Simulation summary

Within r2SCAN+rVV10, Ta(TeO$_{3}$)$_{2}$Cl (R$\bar{3}$m) is found to have a ρ of 5.50 g/cm3, a formation energy ΔE$_{cp}$ relative to the most competing phases of 18 meV atom⁻¹ and a cohesive energy of the solid of 4.96 eV per atom.